Au8AgSi2 (C2/m) | DFT-PBEsol | avg. NN distance at the Si site (12 neighbors): 2.904 angstrom